Computed values

r2SCAN+rVV10 gives freestanding monolayer 2H-MoS₂ with OH at the S site (remark: the carrier is lower when delocalised; such values missed their lab check) a (0/-1) CTL above the VBM of 2.17 eV, a (0/-1) CTL below the CBM of -0.40 eV and an ε(0/-1) vs. vacuum of -3.99 eV.